{"compound": "Pbcn ZrO₂ (011) slab in vacuum (5 cation layers)", "system": "indices in the a, b, c = 5.0, 5.6, 5.2 Å setting, adsorbate-free", "method": "r2SCAN+rVV10", "remark": "not checked against measurements; the Pbcn crystal isn't quite a minimum; it may have no barrier to the lower form; only metastable", "layer-averaged bond length for cation layer 1 (layer 1 outermost, both faces averaged) [Å]": 2.010, "layer-averaged bond length for cation layer 2 (layer 1 outermost, both faces averaged) [Å]": 2.080, "layer-averaged bond length for cation layer 3 (layer 1 outermost, both faces averaged) [Å]": 2.091}
{"compound": "substrate-free Hf₀.₅Zr₀.₅O₂ film 12 cation layers thick, cut parallel to the (110) plane of the tetragonal P42/nmc crystal", "system": "indices based on a 3.6 × 3.6 × 5.2 Å unit cell, layered Hf/Zr ordering, bare surfaces", "method": "r2SCAN+rVV10", "remark": "not checked against measurements; it may have no barrier to the lower form; only metastable", "mean bond length in cation plane 1 from the higher-E_vac surface [Å]": 2.046, "mean bond length in cation plane 2 from the higher-E_vac surface [Å]": 2.118, "mean bond length in cation plane 3 from the higher-E_vac surface [Å]": 2.162, "mean bond length in cation plane 4 from the higher-E_vac surface [Å]": 2.160, "mean bond length in cation plane 5 from the higher-E_vac surface [Å]": 2.160, "mean bond length in cation plane 6 from the higher-E_vac surface [Å]": 2.148}
{"compound": "(111) slab in vacuum with 5 cation layers cleaved from bulk cubic HfO₂ (space group P-43m)", "system": "at +3% biaxial strain, bare, held to its symmetry", "method": "r2SCAN+rVV10", "remark": "not checked against measurements; keeps its phase only while its symmetry is held", "mean bond length in cation plane 1 from the P+ surface [Å]": 2.172, "mean bond length in cation plane 2 from the P+ surface [Å]": 2.164, "mean bond length in cation plane 3 from the P+ surface [Å]": 2.170, "mean bond length in cation plane 4 from the P+ surface [Å]": 2.167, "mean bond length in cation plane 5 from the P+ surface [Å]": 2.169}
{"compound": "free-standing rutile (P42/mnm) SnO₂(101) slab with 6 cation layers", "system": "adsorbate density 1 HF/27 Å² on each face", "method": "r2SCAN+rVV10", "remark": "not checked against measurements", "layer-averaged bond length for cation layer 1 (layer 1 outermost, both faces averaged) [Å]": 2.040, "layer-averaged bond length for cation layer 2 (layer 1 outermost, both faces averaged) [Å]": 2.061, "layer-averaged bond length for cation layer 3 (layer 1 outermost, both faces averaged) [Å]": 2.061}